Calculated properties

PtSr2Ge2 [C2/m, no. 12] was studied in r²SCAN, where its Sr 4d partial density of states at the Fermi level per eV per Sr atom equals 0.35, its Pt 5d partial density of states at the Fermi level per eV per Pt atom equals 0.32, its Ge 4s partial density of states at the Fermi level per eV per Ge atom equals 0.026 and its Ge 4p partial density of states at the Fermi level per eV per Ge atom equals 0.49.
Within HSE06, Y2CaO4 [Pnma, no. 62] is found to have a theoretical E_g^dir of 5.31 eV and a theoretical band-gap energy (incl. SOC) of 5.31 eV.
MgSc2Y [P4/mmm, no. 123] was studied in r²SCAN, where its volume equals 26.4 A^3/atom.
C9H12O3 [P-1, no. 2] was studied in HSE06, where its theoretical bandgap energy equals 5.15 eV.